Al7As2Sb5 [R3m], +1% axial strain in the [11-20] direction by PET-OMAD-S (machine-learned potential) -> E_strained − E_unstrained 0.654 meV per atom, uniaxial stress (+ tensile, − compressive) 0.768 GPa
HfNbInC [P-3m1] by r²SCAN+SOC -> E_f -0.7 eV atom⁻¹